DFT results

AgAu₂PdBa₆ [R3], neutral point defect v_Au (next to 1 Ag and 6 Ba), 30-atom cell / DFT (PBEsol) / mean density of states in a window of roughly ±0.4 eV centred on EF 0.745 states/eV per atom
Al₆Cu₂NiPt [P3m1], neutral point defect v_Al (site 3 of 6), 30-atom cell / DFT (PBEsol) / mean density of states in a window of roughly ±0.4 eV centred on EF 0.235 states/eV per atom
GaAl₄Pt [P4/mmm] / HISS / mean density of states in a window of roughly ±0.4 eV centred on EF 0.224 states/eV per atom
Al₃PdCa₂ [R3̄m], point defect Ga_Al, 1 in 12 / DFT (r2SCAN) / mean density of states in a window of roughly ±0.4 eV centred on EF 0.440 states/eV per atom
Ca2Rh3NiGa4 [P-4m2], neutral Ca interstitial, 30-atom cell / DFT (r2SCAN) / mean density of states in a window of roughly ±0.4 eV centred on EF 0.406 states/eV per atom
Ni₂Ti₄P₃ [Amm2], point defect Zr_Ti (site 1 of 3), 1 in 16 / hybrid DFT (HSE06) / mean density of states in a window of roughly ±0.4 eV centred on EF 0.353 states/eV per atom
Al₄FeSc₂Si₂ [I4/mmm], neutral point defect Arᵢ, 36-atom cell / r2SCAN-L / mean density of states in a window of roughly ±0.4 eV centred on EF 0.412 states/eV per atom
CrV2S4 [P-1] / HISS (remark: doubtful: the cell isn't fully relaxed) / mean density of states in a window of roughly ±0.4 eV centred on EF 0.009 states/eV per atom / highest spin magnetic moment among all atomic sites 3.032 Bohr magnetons
La₄AsPSe₂ [C2] / optPBE-vdW / mean density of states in a window of roughly ±0.4 eV centred on EF 0.455 states/eV per atom
Ru₃Ge₇ [Im3̄m], neutral point defect v_Ge (4-fold site), 40-atom cell / DFT (r2SCAN) / mean density of states in a window of roughly ±0.4 eV centred on EF 0.447 states/eV per atom
AuMg₂BaSi [Fmm2] / HSEsol / mean density of states in a window of roughly ±0.4 eV centred on EF 0.350 states/eV per atom
Sc12In3Sn [P4/mmm], Pb substituting for In (site 1 of 2), 1 in 6 / hybrid DFT (HSE06) (remark: doubtful: the average over energy may be far from the value at the Fermi level itself, and can even change the other way) / mean density of states in a window of roughly ±0.4 eV centred on EF 1.274 states/eV per atom
GaTa₄Te₄S₄ [F4̄3m] / DFT (LDA) / mean density of states in a window of roughly ±0.4 eV centred on EF 0.591 states/eV per atom
Ag₂AuGeSe₄ [I4̄], point defect Cd_Ag (site 2 of 2), 1 in 8 / OFR2 / mean density of states in a window of roughly ±0.4 eV centred on EF 0.470 states/eV per atom
AlGaIn₄Sb₆ [C2], point defect Cd_In (site 2 of 4), 1 in 12 / TM / mean density of states in a window of roughly ±0.4 eV centred on EF 0.398 states/eV per atom
AlSc₂YC [P4/mmm], point defect Zr_Y, 1 in 8 / optB88-vdW (remark: doubtful: the average over energy may be far from the value at the Fermi level itself, and can even change the other way) / mean density of states in a window of roughly ±0.4 eV centred on EF 0.358 states/eV per atom